Relaxed structures from a DFT study of these cases:
- MoO2Cl2 adsorbed on a full inhibitor layer of butanethiol (bound by BuSH + OH* → C4H9S* + H2O; 5.8 per nm²) on hydroxylated hexagonal La2O3(0001), with 10.0 OH per nm²
- the reaction [C4H9S]* + MoO2Cl2 → Cl* + [C4H9S]MoO2Cl at a full inhibitor layer of butanethiol (bound by BuSH + OH* → C4H9S* + H2O; 5.8 per nm²) on hydroxylated hexagonal La2O3(0001), with 10.0 OH per nm²
- the reaction MoO2Cl2 → MoO2Cl* + Cl* at a full inhibitor layer of butanethiol (bound by BuSH + OH* → C4H9S* + H2O; 5.8 per nm²) on hydroxylated hexagonal La2O3(0001), with 10.0 OH per nm²
- MoO2Cl2 adsorbed on a full inhibitor layer of butanethiol (bound by BuSH + OH* → C4H9S* + H2O; 5.8 per nm²), less one molecule per cell, on hydroxylated hexagonal La2O3(0001), with 10.0 OH per nm²
- the reaction [C4H9S]* + MoO2Cl2 → Cl* + [C4H9S]MoO2Cl at a full inhibitor layer of butanethiol (bound by BuSH + OH* → C4H9S* + H2O; 5.8 per nm²), less one molecule per cell, on hydroxylated hexagonal La2O3(0001), with 10.0 OH per nm²
- the reaction MoO2Cl2 → MoO2Cl* + Cl* at a full inhibitor layer of butanethiol (bound by BuSH + OH* → C4H9S* + H2O; 5.8 per nm²), less one molecule per cell, on hydroxylated hexagonal La2O3(0001), with 10.0 OH per nm²

They can include metastable forms and reference structures, such as a clean host or a free molecule. Learned potentials proposed many of the starting structures, and made any amorphous part.

A slab (C28Cl2H68La36MoO55S7), relaxed in r2SCAN+rVV10 with the first 45 atoms held:
197
Lattice="11.7859 0 0 -5.893 10.2069 0 0 0 35" pbc="T T F"
O 1.963 1.134 6
O 5.891 1.134 6
O 9.82 1.134 6
O -0.001 4.536 6
O 3.927 4.536 6
O 7.856 4.536 6
O -1.966 7.938 6
O 1.963 7.938 6
O 5.891 7.938 6
La -0.001 2.267 6.603
La 3.928 2.267 6.603
La 7.856 2.267 6.603
La -1.965 5.67 6.603
La 1.963 5.67 6.603
La 5.892 5.67 6.603
La -3.93 9.072 6.603
La -0.001 9.072 6.603
La 3.928 9.072 6.603
O 3.926 0 8.106
O 7.855 0 8.106
O 11.784 0 8.106
O 1.962 3.402 8.106
O 5.891 3.402 8.106
O 9.82 3.402 8.106
O -0.002 6.805 8.106
O 3.926 6.805 8.106
O 7.855 6.805 8.106
La 1.96 1.131 9.585
La 5.888 1.131 9.585
La 9.817 1.131 9.585
La -0.005 4.533 9.585
La 3.924 4.533 9.585
La 7.853 4.533 9.585
La -1.969 7.936 9.585
La 1.96 7.936 9.585
La 5.888 7.936 9.585
O -0.004 2.265 10.241
O 3.924 2.265 10.241
O 7.853 2.265 10.241
O -1.968 5.668 10.241
O 1.96 5.668 10.241
O 5.889 5.668 10.241
O -3.933 9.07 10.241
O -0.004 9.07 10.241
O 3.924 9.07 10.241
O 5.891 1.06 12.014
O 1.911 1.173 12.032
O 9.864 1.164 12.024
O 5.889 7.902 11.958
O 3.966 4.581 12.069
O 7.807 4.565 12.074
O -1.911 7.917 12.121
O 1.901 7.9 12.121
O -0.002 4.554 12.303
La 3.904 2.247 12.674
La 7.879 2.231 12.678
La -2.048 5.654 12.737
La 5.892 5.744 12.696
La -3.993 9.105 12.723
La 0.002 9.094 12.674
La 3.977 9.096 12.729
La -0.011 2.182 12.842
La 2.036 5.645 12.763
O 5.879 9.954 13.984
O 5.891 2.851 14.1
O 2.474 3.328 14.326
O 9.338 3.288 14.32
O -3.989 7.145 14.261
O 3.962 7.153 14.307
O 8.085 0.2 14.414
O 3.721 0.272 14.421
H 5.877 3.662 14.663
O -1.682 5.92 15.131
O 0.004 8.711 15.096
O 5.88 5.229 15.21
O 1.631 5.92 15.203
O 0.004 2.276 15.454
La 5.919 7.78 15.643
La 5.863 0.872 15.7
La 2.125 1.422 15.843
La 9.693 1.355 15.846
La 8.089 4.724 15.763
La 3.702 4.778 15.813
La -2.065 8.049 15.898
La 2.069 8.086 15.912
La -0.032 4.567 16.023
O 7.475 2.521 16.454
O 4.354 2.577 16.524
O 4.264 9.305 16.529
O -4.253 9.361 16.502
H 7.508 2.373 17.412
H -4.039 9.341 17.447
H 4.194 2.49 17.473
H 4.144 9.262 17.489
S -0.013 6.914 17.761
S 7.818 6.593 17.871
S 4.124 6.82 17.924
S 7.683 0.179 18.025
S -1.846 3.451 18.031
S 1.868 3.588 18.091
S -1.849 10.122 18.066
H 0.264 1.797 18.303
H 1.936 1.195 18.574
H 4.287 4.476 18.582
C 1.23 2.016 18.774
H 5.746 5.41 18.949
C 4.654 5.43 18.982
H 6.364 7.951 19.215
H 8.033 2.633 19.264
H -1.587 6.039 19.287
C -4.386 7.615 19.336
H 2.267 8.403 19.311
H -3.721 8.484 19.322
C 8.746 3.451 19.42
H 8.208 4.401 19.381
C -0.757 6.739 19.413
H 5.583 1.14 19.464
H 3.943 1.808 19.538
C 1.678 9.306 19.491
C 4.525 0.879 19.551
H 0.634 9.003 19.573
H -1.186 7.713 19.671
C 1.034 2.105 20.276
H 0.489 5.219 20.261
H 11.236 0.66 20.425
H 3.041 5.585 20.382
C 4.136 5.569 20.402
H 0.374 2.946 20.5
C 0.187 6.246 20.492
H 1.105 6.839 20.493
H -4.842 10.174 20.506
H 9.079 0.135 20.62
H 6.941 5.956 20.616
C 7.56 6.856 20.643
H -3.19 6.52 20.741
C 4.256 0.121 20.844
C 0.452 0.818 20.842
H 1.996 2.324 20.754
H 9.877 2.278 20.822
C 9.421 3.27 20.771
H 4.28 3.483 20.843
H 4.464 6.531 20.815
H -2.671 9.966 20.841
C 2.152 10.002 20.754
H 7.446 0.697 20.925
H -1.549 3.993 20.865
H -1.004 9.436 20.877
C 4.618 4.425 21.284
H 5.712 4.383 21.275
H 7.619 2.738 21.829
H 6.139 8.027 21.758
H 2.71 8.215 21.813
C 8.445 3.453 21.93
H 7.996 4.447 21.862
H -1.419 5.785 21.861
C -0.462 6.318 21.873
C 7.176 7.686 21.863
H -3.995 8.59 21.899
C 2.067 9.089 21.973
C 4.489 0.949 22.105
H 5.476 1.425 22.06
H 3.762 1.766 22.143
H -0.712 7.36 22.105
H 1.046 8.7 22.057
C 0.4 0.85 22.36
H -0.166 1.719 22.708
C 4.114 4.531 22.716
H 1.413 0.926 22.768
H 3.027 4.436 22.751
H 0.633 4.683 22.77
H 5.832 10.161 22.78
C 0.426 5.74 22.964
H 1.387 6.26 23.004
H 4.372 5.5 23.153
H 6.723 6.015 23.174
C 7.342 6.915 23.166
H 3.48 10.163 23.221
C 9.104 3.29 23.293
H -3.405 6.602 23.303
C 2.454 9.79 23.266
C 4.376 0.11 23.371
H 9.495 2.28 23.427
H 4.541 3.754 23.354
H -1.849 3.988 23.41
H -0.747 9.542 23.4
H -2.488 9.816 23.429
H 7.696 0.44 23.458
H -0.038 5.814 23.951
H 7.063 7.527 24.026
H 8.396 3.477 24.103
H 2.384 9.12 24.126
H 4.487 0.721 24.27
Cl 1.796 2.906 25.143
O -4.465 9.911 25.411
O 10.91 1.105 25.468
Mo 0.721 1.116 25.979
Cl 0.783 1.123 28.226

A slab (C28Cl2H68La36MoO55S7), relaxed in r2SCAN+rVV10 with the first 45 atoms held:
197
Lattice="11.7859 0 0 -5.893 10.2069 0 0 0 35" pbc="T T F"
O 1.963 1.134 6
O 5.891 1.134 6
O 9.82 1.134 6
O -0.001 4.536 6
O 3.927 4.536 6
O 7.856 4.536 6
O -1.966 7.938 6
O 1.963 7.938 6
O 5.891 7.938 6
La -0.001 2.267 6.603
La 3.928 2.267 6.603
La 7.856 2.267 6.603
La -1.965 5.67 6.603
La 1.963 5.67 6.603
La 5.892 5.67 6.603
La -3.93 9.072 6.603
La -0.001 9.072 6.603
La 3.928 9.072 6.603
O 3.926 0 8.106
O 7.855 0 8.106
O 11.784 0 8.106
O 1.962 3.402 8.106
O 5.891 3.402 8.106
O 9.82 3.402 8.106
O -0.002 6.805 8.106
O 3.926 6.805 8.106
O 7.855 6.805 8.106
La 1.96 1.131 9.585
La 5.888 1.131 9.585
La 9.817 1.131 9.585
La -0.005 4.533 9.585
La 3.924 4.533 9.585
La 7.853 4.533 9.585
La -1.969 7.936 9.585
La 1.96 7.936 9.585
La 5.888 7.936 9.585
O -0.004 2.265 10.241
O 3.924 2.265 10.241
O 7.853 2.265 10.241
O -1.968 5.668 10.241
O 1.96 5.668 10.241
O 5.889 5.668 10.241
O -3.933 9.07 10.241
O -0.004 9.07 10.241
O 3.924 9.07 10.241
O 5.89 1.061 12.016
O 1.913 1.171 12.031
O 9.863 1.165 12.025
O 5.889 7.902 11.96
O 3.965 4.581 12.072
O 7.808 4.566 12.074
O -1.911 7.917 12.123
O 1.902 7.9 12.123
O -0.002 4.553 12.306
La 3.901 2.247 12.675
La 7.879 2.232 12.676
La -2.048 5.654 12.737
La 5.894 5.743 12.694
La -3.992 9.105 12.722
La 0.002 9.095 12.672
La 3.977 9.099 12.727
La -0.01 2.179 12.843
La 2.033 5.644 12.76
O 5.882 9.958 13.979
O 5.89 2.854 14.099
O 2.469 3.325 14.332
O 9.334 3.289 14.321
O -3.989 7.138 14.259
O 3.958 7.166 14.317
O 8.088 0.196 14.413
O 3.722 0.276 14.424
H 5.876 3.663 14.664
O -1.678 5.917 15.133
O 0.006 8.711 15.094
O 5.875 5.23 15.21
O 1.633 5.92 15.201
O 0.001 2.274 15.456
La 5.92 7.778 15.64
La 5.858 0.873 15.694
La 9.689 1.356 15.844
La 8.09 4.727 15.759
La 3.701 4.777 15.812
La 2.121 1.42 15.852
La -2.059 8.047 15.899
La 2.076 8.089 15.9
La -0.027 4.564 16.022
O 7.467 2.525 16.451
O 4.354 2.578 16.527
O 4.272 9.308 16.536
O -4.248 9.357 16.502
H 7.499 2.385 17.41
H -4.042 9.335 17.448
H 4.185 2.486 17.474
H 4.158 9.263 17.495
S -0.006 6.915 17.757
S 7.824 6.596 17.877
S 4.135 6.815 17.918
S 7.682 0.186 18.008
S -1.85 3.463 18.02
S 1.859 3.559 18.103
S -1.858 10.124 18.069
H 0.221 1.822 18.446
H 1.888 1.179 18.64
H 4.289 4.463 18.552
C 1.215 2.022 18.863
H 5.758 5.384 18.91
C 4.667 5.412 18.954
H 6.371 7.954 19.226
H 8.054 2.619 19.271
H -1.569 6.044 19.295
C -4.379 7.617 19.345
H 2.309 8.394 19.256
H -3.715 8.487 19.332
H 5.598 1.163 19.422
C 8.756 3.449 19.419
H 8.204 4.391 19.384
C -0.739 6.744 19.413
C 4.55 0.874 19.546
C 1.725 9.294 19.461
H 3.944 1.787 19.562
H 0.685 8.987 19.573
H -1.165 7.717 19.674
H 0.51 5.222 20.255
C 1.108 2.152 20.372
C 4.167 5.54 20.381
H 3.072 5.554 20.377
H 9.157 0.122 20.543
C 0.217 6.252 20.484
H 1.139 6.839 20.467
H 0.448 2.99 20.615
H 6.939 5.962 20.626
C 7.569 6.854 20.649
H 1.192 0.028 20.666
H 11.356 0.675 20.663
H -3.184 6.504 20.738
C 2.239 9.979 20.714
C 4.353 0.104 20.845
H 9.932 2.302 20.805
H 2.092 2.403 20.785
C 9.449 3.283 20.763
H 4.319 3.452 20.811
H -1.539 4.026 20.849
H 4.501 6.5 20.796
H 7.533 0.667 20.918
H -0.872 9.445 20.855
H -2.558 9.911 20.878
C 0.59 0.873 21.015
H 5.76 4.349 21.214
C 4.666 4.392 21.247
H 2.839 8.178 21.725
H 7.677 2.695 21.842
H 6.18 8.053 21.779
C 8.481 3.435 21.932
H 7.999 4.414 21.868
H -1.371 5.812 21.879
C -0.411 6.339 21.873
C 7.21 7.688 21.874
H -3.941 8.578 21.908
C 2.209 9.053 21.925
H 5.573 1.444 22.021
C 4.6 0.942 22.096
H -0.652 7.386 22.099
H 1.192 8.667 22.056
H 3.854 1.74 22.152
C 0.622 0.945 22.534
C 4.196 4.496 22.689
H 3.11 4.383 22.751
H 0.682 4.704 22.78
H 1.643 1.093 22.895
H 0.03 1.788 22.898
H 0.234 0.034 22.995
C 0.49 5.766 22.957
H 1.456 6.278 22.971
H 4.449 5.473 23.113
H 3.686 10.112 23.104
H 6.734 6.022 23.187
C 7.371 6.91 23.174
C 2.663 9.74 23.203
C 9.161 3.296 23.287
H 4.655 3.729 23.318
H -3.382 6.576 23.303
C 4.546 0.109 23.37
H 7.916 0.388 23.437
H 9.605 2.306 23.407
H -1.825 4.032 23.401
H -0.561 9.556 23.377
H -2.306 9.797 23.457
H 0.044 5.862 23.95
H 7.107 7.522 24.04
H 8.452 3.444 24.105
H 2.636 9.06 24.058
H 4.673 0.73 24.258
O 1.733 3.157 24.857
O 4.216 2.971 25.891
Cl 2.993 5.967 25.854
Mo 2.737 3.743 26.065
Cl 1.862 3.226 28.072

A slab (C28Cl2H68La36MoO55S7), relaxed in r2SCAN+rVV10 with the first 45 atoms held:
197
Lattice="11.7859 0 0 -5.893 10.2069 0 0 0 35" pbc="T T F"
O 1.963 1.134 6
O 5.891 1.134 6
O 9.82 1.134 6
O -0.001 4.536 6
O 3.927 4.536 6
O 7.856 4.536 6
O -1.966 7.938 6
O 1.963 7.938 6
O 5.891 7.938 6
La -0.001 2.267 6.603
La 3.928 2.267 6.603
La 7.856 2.267 6.603
La -1.965 5.67 6.603
La 1.963 5.67 6.603
La 5.892 5.67 6.603
La -3.93 9.072 6.603
La -0.001 9.072 6.603
La 3.928 9.072 6.603
O 3.926 0 8.106
O 7.855 0 8.106
O 11.784 0 8.106
O 1.962 3.402 8.106
O 5.891 3.402 8.106
O 9.82 3.402 8.106
O -0.002 6.805 8.106
O 3.926 6.805 8.106
O 7.855 6.805 8.106
La 1.96 1.131 9.585
La 5.888 1.131 9.585
La 9.817 1.131 9.585
La -0.005 4.533 9.585
La 3.924 4.533 9.585
La 7.853 4.533 9.585
La -1.969 7.936 9.585
La 1.96 7.936 9.585
La 5.888 7.936 9.585
O -0.004 2.265 10.241
O 3.924 2.265 10.241
O 7.853 2.265 10.241
O -1.968 5.668 10.241
O 1.96 5.668 10.241
O 5.889 5.668 10.241
O -3.933 9.07 10.241
O -0.004 9.07 10.241
O 3.924 9.07 10.241
O 5.89 1.061 12.016
O 1.912 1.172 12.033
O 9.864 1.165 12.025
O 5.889 7.901 11.96
O 3.966 4.581 12.072
O 7.808 4.565 12.076
O -1.911 7.917 12.124
O 1.901 7.899 12.124
O -0.001 4.553 12.308
La 3.902 2.247 12.676
La 7.88 2.231 12.676
La -2.047 5.655 12.736
La 5.894 5.744 12.695
La -3.993 9.104 12.724
La 0.003 9.095 12.673
La 3.977 9.097 12.728
La -0.011 2.181 12.843
La 2.036 5.645 12.763
O 5.879 9.952 13.983
O 5.892 2.855 14.098
O 2.473 3.328 14.334
O 9.34 3.288 14.319
O -3.99 7.138 14.26
O 3.957 7.164 14.319
O 8.086 0.2 14.411
O 3.723 0.275 14.424
H 5.875 3.663 14.663
O -1.679 5.919 15.131
O 0.007 8.712 15.098
O 5.875 5.231 15.212
O 1.633 5.921 15.203
O 0.004 2.271 15.454
La 5.92 7.779 15.643
La 5.861 0.874 15.695
La 9.692 1.353 15.841
La 8.09 4.726 15.756
La 3.702 4.779 15.818
La 2.125 1.421 15.853
La -2.059 8.047 15.902
La 2.075 8.086 15.907
La -0.028 4.563 16.015
O 7.472 2.522 16.448
O 4.357 2.58 16.529
O 4.27 9.307 16.537
O -4.247 9.358 16.503
H 7.503 2.382 17.407
H -4.042 9.334 17.45
H 4.193 2.486 17.476
H 4.151 9.265 17.496
S -0.008 6.91 17.757
S 7.822 6.594 17.873
S 4.134 6.817 17.928
S 7.683 0.185 18.015
S -1.85 3.461 18.01
S 1.858 3.564 18.1
S -1.856 10.127 18.072
H 0.226 1.815 18.406
H 1.894 1.177 18.607
H 4.272 4.471 18.585
C 1.216 2.014 18.832
H 5.754 5.382 18.922
C 4.663 5.419 18.975
H 8.029 2.647 19.247
H 6.379 7.948 19.234
H 2.248 8.369 19.248
H -1.572 6.032 19.29
C -4.371 7.611 19.347
H -3.705 8.48 19.331
H 5.615 1.126 19.444
C 8.75 3.458 19.404
H 8.221 4.413 19.378
C -0.739 6.729 19.413
C 4.555 0.875 19.549
H 3.982 1.81 19.547
C 1.699 9.288 19.463
H 0.649 9.018 19.584
H -1.163 7.702 19.681
H 0.514 5.202 20.237
C 1.096 2.122 20.341
H 3.082 5.597 20.41
C 4.177 5.567 20.406
H 9.183 0.035 20.542
C 0.214 6.227 20.481
H 1.133 6.819 20.475
H 11.306 0.681 20.604
H 0.449 2.967 20.591
H 6.955 5.956 20.631
C 7.586 6.848 20.65
H -4.77 10.195 20.592
C 9.437 3.257 20.745
H -3.167 6.498 20.731
C 2.249 9.944 20.716
C 4.305 0.121 20.849
H 2.081 2.347 20.768
H 9.89 2.261 20.776
H -1.529 3.975 20.839
H 4.526 6.525 20.808
H 7.59 0.661 20.924
H 4.301 3.481 20.852
H -0.98 9.418 20.859
H -2.631 9.996 20.879
C 0.546 0.843 20.955
H 5.758 4.361 21.238
C 4.665 4.42 21.279
H 2.774 8.118 21.721
H 7.642 2.719 21.81
H 6.202 8.037 21.795
C 8.476 3.423 21.916
H 8.035 4.422 21.879
H -1.376 5.757 21.864
C -0.418 6.288 21.87
C 7.237 7.681 21.878
H -3.92 8.577 21.901
C 2.178 9.016 21.924
H 5.599 1.399 22.011
C 4.607 0.94 22.1
H -0.664 7.329 22.113
H 1.146 8.671 22.05
H 3.897 1.769 22.174
C 0.586 0.884 22.475
C 4.205 4.54 22.725
H 0.69 4.646 22.745
H 1.619 0.98 22.822
H 3.119 4.447 22.794
H 0.027 1.746 22.852
C 0.481 5.702 22.949
H -5.727 10.188 22.923
H 1.44 6.224 22.984
H 4.478 5.512 23.145
H 3.69 10.022 23.104
H 6.792 6.017 23.201
C 7.421 6.91 23.178
C 2.657 9.678 23.206
H 9.566 2.212 23.341
C 9.154 3.219 23.263
H -3.327 6.585 23.293
C 4.538 0.099 23.369
H 4.65 3.767 23.356
H -1.808 3.925 23.399
H -0.598 9.516 23.36
H 7.936 0.343 23.45
H -2.33 9.823 23.473
H 0.026 5.768 23.94
H 7.169 7.524 24.045
H 8.456 3.358 24.092
H 2.616 8.993 24.056
H 4.704 0.706 24.262
Cl 2.161 2.813 25.245
O -4.149 9.819 25.463
Cl 10.689 1.088 25.888
Mo 1.137 1.021 26.143
O 1.496 0.956 27.777

A slab (C28H68La36O53S7), relaxed in r2SCAN+rVV10 with the first 45 atoms held:
192
Lattice="11.7859 0 0 -5.893 10.2069 0 0 0 32.5" pbc="T T F"
O 1.963 1.134 6
O 5.891 1.134 6
O 9.82 1.134 6
O -0.001 4.536 6
O 3.927 4.536 6
O 7.856 4.536 6
O -1.966 7.938 6
O 1.963 7.938 6
O 5.891 7.938 6
La -0.001 2.267 6.603
La 3.928 2.267 6.603
La 7.856 2.267 6.603
La -1.965 5.67 6.603
La 1.963 5.67 6.603
La 5.892 5.67 6.603
La -3.93 9.072 6.603
La -0.001 9.072 6.603
La 3.928 9.072 6.603
O 3.926 0 8.106
O 7.855 0 8.106
O 11.784 0 8.106
O 1.962 3.402 8.106
O 5.891 3.402 8.106
O 9.82 3.402 8.106
O -0.002 6.805 8.106
O 3.926 6.805 8.106
O 7.855 6.805 8.106
La 1.96 1.131 9.585
La 5.888 1.131 9.585
La 9.817 1.131 9.585
La -0.005 4.533 9.585
La 3.924 4.533 9.585
La 7.853 4.533 9.585
La -1.969 7.936 9.585
La 1.96 7.936 9.585
La 5.888 7.936 9.585
O -0.004 2.265 10.241
O 3.924 2.265 10.241
O 7.853 2.265 10.241
O -1.968 5.668 10.241
O 1.96 5.668 10.241
O 5.889 5.668 10.241
O -3.933 9.07 10.241
O -0.004 9.07 10.241
O 3.924 9.07 10.241
O 5.89 1.063 12.016
O 1.907 1.167 12.033
O 9.865 1.165 12.023
O 5.895 7.897 11.961
O 3.966 4.585 12.073
O 7.808 4.571 12.075
O -1.913 7.914 12.123
O 1.901 7.902 12.122
O -0.002 4.551 12.284
La 3.896 2.247 12.673
La 7.88 2.234 12.677
La -2.039 5.65 12.736
La 5.892 5.741 12.698
La -3.991 9.103 12.729
La 0 9.097 12.673
La 3.979 9.097 12.727
La -0.013 2.19 12.842
La 2.03 5.645 12.757
O 5.878 9.935 13.997
O 5.878 2.87 14.085
O 2.449 3.33 14.318
O 9.341 3.296 14.304
O -3.967 7.151 14.303
O 3.969 7.166 14.314
O 8.091 0.201 14.406
O 3.731 0.267 14.405
H 5.891 3.665 14.666
O -1.637 5.915 15.128
O 0.01 8.717 15.092
O 5.89 5.247 15.22
O 1.646 5.924 15.187
O -0.009 2.276 15.433
La 5.851 0.88 15.684
La 5.908 7.793 15.658
La 2.109 1.409 15.837
La 9.688 1.359 15.842
La 8.114 4.745 15.755
La 3.718 4.779 15.792
La -2.055 8.047 15.896
La 2.081 8.093 15.897
La 0.005 4.561 16.03
O 7.469 2.543 16.418
O 4.351 2.582 16.5
O -4.247 9.367 16.484
O 4.272 9.316 16.568
H 7.488 2.401 17.377
H 4.131 2.474 17.436
H -4.068 9.291 17.433
H 4.168 9.247 17.527
S 0.041 6.946 17.735
S 7.781 6.627 17.878
S 4.057 6.763 17.918
S 7.677 0.229 17.983
S -1.841 3.488 18.002
S 1.86 3.442 18.1
S -1.925 10.157 18.063
H 4.39 4.4 18.464
H 0.156 1.887 18.801
H 1.79 1.168 18.948
C 4.634 5.361 18.935
H 5.725 5.438 18.956
C 1.188 2.07 19.12
H 8.093 2.631 19.279
H 8.144 4.406 19.293
H 2.379 8.507 19.302
H 5.607 1.127 19.391
C 8.75 3.502 19.388
H -1.38 6.072 19.397
C -0.548 6.778 19.44
C 4.547 0.892 19.525
H 3.988 1.836 19.544
C 1.773 9.4 19.479
C -3.776 7.221 19.598
H -2.981 7.966 19.573
H 0.744 9.071 19.627
H -0.951 7.75 19.73
H 6.543 8.783 19.872
H 5.904 7.174 20.08
H 0.768 5.278 20.207
H -3.41 6.363 20.168
H 3.04 4.939 20.308
C 4.051 5.354 20.341
C 6.778 7.791 20.279
H 1.388 6.899 20.384
H 9.216 0.26 20.518
C 0.475 6.303 20.451
C 1.212 2.43 20.597
C 9.444 3.45 20.741
H 3.955 6.383 20.705
C 2.285 10.156 20.693
C 4.316 0.136 20.826
H 7.6 0.872 20.821
H 0.586 3.312 20.758
H -1.54 4.192 20.765
H -0.964 9.437 20.837
H 9.924 2.474 20.865
H 2.231 2.714 20.885
H 5.088 3.547 20.872
H -2.618 10.005 20.863
H -0.299 1.028 21.201
H 1.33 0.403 21.304
C 4.94 4.553 21.284
H 5.933 5.014 21.3
C 0.725 1.296 21.488
H 7.638 3.003 21.834
H 8.043 4.703 21.775
C 6.999 7.877 21.79
H 2.825 8.427 21.848
C 8.479 3.704 21.894
H -1.044 5.846 21.911
C -0.093 6.387 21.865
H 5.649 1.349 22.009
H -3.976 8.581 22.01
C 2.199 9.319 21.963
C 4.622 0.967 22.066
H 3.973 1.847 22.077
H -0.345 7.43 22.09
H 1.173 8.956 22.082
H 7.348 6.903 22.152
H 5.327 9.206 22.158
H 4.966 7.506 22.422
C 5.736 8.27 22.541
H 3.41 3.995 22.72
C 4.4 4.458 22.703
H 1.09 4.794 22.735
C 0.862 5.847 22.919
H 1.81 6.392 22.899
C 0.775 1.66 22.965
H 9.523 0.273 23.107
H 0.153 2.533 23.172
H 4.3 5.449 23.153
C 2.613 10.09 23.207
H 1.796 1.903 23.27
C 9.141 3.601 23.261
H 5.059 3.867 23.343
C 4.435 0.18 23.355
H 7.842 0.736 23.374
H 9.549 2.603 23.425
H -1.821 4.314 23.353
H -0.783 9.528 23.395
H -2.48 10.007 23.436
H 0.425 0.841 23.597
H 5.921 8.394 23.611
H 0.448 5.93 23.926
H 8.432 3.808 24.066
H 2.584 9.463 24.1
H 4.63 0.798 24.234

A slab (C28Cl2H68La36MoO55S7), relaxed in r2SCAN+rVV10 with the first 45 atoms held:
197
Lattice="11.7859 0 0 -5.893 10.2069 0 0 0 35" pbc="T T F"
O 1.963 1.134 6
O 5.891 1.134 6
O 9.82 1.134 6
O -0.001 4.536 6
O 3.927 4.536 6
O 7.856 4.536 6
O -1.966 7.938 6
O 1.963 7.938 6
O 5.891 7.938 6
La -0.001 2.267 6.603
La 3.928 2.267 6.603
La 7.856 2.267 6.603
La -1.965 5.67 6.603
La 1.963 5.67 6.603
La 5.892 5.67 6.603
La -3.93 9.072 6.603
La -0.001 9.072 6.603
La 3.928 9.072 6.603
O 3.926 0 8.106
O 7.855 0 8.106
O 11.784 0 8.106
O 1.962 3.402 8.106
O 5.891 3.402 8.106
O 9.82 3.402 8.106
O -0.002 6.805 8.106
O 3.926 6.805 8.106
O 7.855 6.805 8.106
La 1.96 1.131 9.585
La 5.888 1.131 9.585
La 9.817 1.131 9.585
La -0.005 4.533 9.585
La 3.924 4.533 9.585
La 7.853 4.533 9.585
La -1.969 7.936 9.585
La 1.96 7.936 9.585
La 5.888 7.936 9.585
O -0.004 2.265 10.241
O 3.924 2.265 10.241
O 7.853 2.265 10.241
O -1.968 5.668 10.241
O 1.96 5.668 10.241
O 5.889 5.668 10.241
O -3.933 9.07 10.241
O -0.004 9.07 10.241
O 3.924 9.07 10.241
O 5.893 1.093 12.013
O 9.852 1.15 12.007
O 7.84 4.532 12.02
O 3.945 4.617 12.034
O 5.903 7.891 11.951
O 1.925 1.147 12.075
O -1.936 7.922 12.116
O 1.871 7.906 12.237
O 0.004 4.553 12.323
La 7.868 2.234 12.644
La 3.915 2.322 12.71
La 5.931 5.693 12.692
La -0.062 9.13 12.703
La 3.997 9.091 12.694
La -0.022 2.195 12.751
La 2.042 5.615 12.807
La -2.072 5.672 12.771
La -3.98 9.06 12.755
O 7.66 6.763 14.043
O 5.877 9.842 14.034
O 5.993 3.078 14.082
O 3.935 0.558 14.286
O 9.342 3.234 14.285
O 8.105 0.148 14.426
O 2.526 3.445 14.545
O 4.009 7.444 14.489
H 5.701 3.76 14.729
O 0.031 2.269 15.182
O -1.604 5.815 15.235
O 1.66 5.991 15.158
O -0.082 8.686 15.161
O 5.678 5.322 15.494
La 6.032 7.818 15.606
La 5.809 0.932 15.686
La 9.743 1.388 15.746
La 8.015 4.662 15.669
La 2.087 8.169 15.675
La 2.137 1.342 15.758
La 0.148 4.42 15.925
O -3.595 9.007 15.879
O 7.521 2.469 16.428
La 3.674 4.92 16.372
La -1.636 7.678 16.494
O 4.398 2.666 16.599
H -3.807 9.128 16.826
Cl 5.708 10.176 17.291
H 7.562 2.265 17.373
H 4.144 2.48 17.517
O 4.495 7.3 17.674
H 3.821 7.99 17.8
S -1.818 3.558 17.852
S 0.912 6.502 17.924
S 7.784 6.459 17.906
S 1.857 10.151 17.865
S -1.995 10.168 17.961
S 1.808 3.077 18.157
H 8.235 2.412 19.086
H -2.062 5.883 19.145
H -2.274 7.658 19.132
H 0.012 1.885 19.185
H 1.513 0.98 19.295
C 8.844 3.302 19.278
H 8.178 4.168 19.327
C -2.785 6.691 19.264
H 0.209 9.316 19.346
C 1.07 1.969 19.428
C 1.288 9.429 19.443
C 4.262 0.78 19.54
H 5.306 1.102 19.54
S 4.833 5.24 19.471
H 1.719 8.44 19.504
O 6.564 8.617 19.509
H 3.641 1.678 19.574
H -0.17 5.309 19.652
C 0.466 6.198 19.682
Mo 5.177 7.681 19.746
O 3.874 8.752 19.699
H -0.141 7.044 20.008
H 2.149 5.069 20.388
H 10.112 2.135 20.549
H 6.041 3.417 20.472
H 8.601 0.361 20.578
C 9.604 3.103 20.579
H 2.315 6.787 20.638
C 7.565 0.026 20.672
H 6.944 0.924 20.746
H -1.396 3.858 20.66
H 7.673 5.861 20.735
C 1.594 5.966 20.669
C -3.381 6.672 20.669
H -1.309 9.184 20.664
H -2.97 9.737 20.653
C -1.932 10.082 20.724
H 4.304 3.355 20.774
C 5.18 4.008 20.798
H -3.924 7.596 20.846
C 1.254 2.452 20.854
H 2.3 2.722 21.033
H 0.682 3.369 21.007
H -1.758 5.616 21.622
H 1.363 0.468 21.695
H -0.235 1.145 21.708
H 7.955 2.378 21.747
H -1.622 7.353 21.687
C 8.694 3.179 21.798
H 8.13 4.113 21.765
C -2.337 6.529 21.767
H 2.191 8.513 21.824
C 0.817 1.4 21.872
C 1.532 9.379 21.929
C 4.206 0.586 22.044
H 0.511 8.986 21.988
H 5.243 0.932 22.075
H 3.592 1.488 22.069
H 0.266 5.048 22.099
C 1.026 5.837 22.083
Cl 5.298 7.669 22.066
C 5.382 4.559 22.193
H 6.298 5.151 22.229
H 0.5 6.759 22.346
H 4.577 5.254 22.414
H 2.576 4.588 22.935
H 6.201 2.769 23.092
C 9.448 3.087 23.116
C 2.074 5.536 23.142
H 8.812 0.236 23.2
H 10.009 2.155 23.186
H -1.627 3.91 23.22
H 2.833 6.322 23.178
C -2.953 6.535 23.159
C 1.882 10.102 23.22
C 1.023 1.859 23.31
H 4.476 2.965 23.323
C 5.424 3.511 23.299
H 8.196 5.663 23.313
H -3.572 7.42 23.312
H -1.36 9.056 23.308
H -3.028 9.632 23.286
C -1.984 9.953 23.274
H 7.139 0.769 23.387
H 2.082 2.029 23.523
H 0.5 2.797 23.504
H -2.181 6.521 23.933
H 0.658 1.117 24.023
H 8.765 3.129 23.968
H 1.622 5.46 24.133
H 1.767 9.442 24.083
H 4.094 0.311 24.19
C 5.666 4.156 24.657
H 6.62 4.689 24.676
H 4.882 4.883 24.884
H 5.68 3.414 25.457
